First-principles data

r²SCAN on r²SCAN+rVV10 geometries run on W(110) with half a monolayer of O adsorbed at three-fold hollows in a (2×1) pattern, surface W atom (bonded to O and 10 W, and to N of the adsorbate; 1.1 Å below the adsorbate-free surface's top heavy atom; one of 2 alike) beside the adsorbed product of the step N2H4 → NHNH2* + H* (N2H4 dissociates at a bond to H), surface coverage 0.88 nm⁻² (remark: the product may have lower forms) finished: W Bader charge (ground state) = 0.53 e, QTAIM charge of W in the presence of the core hole, including the hole's charge = -0.02 e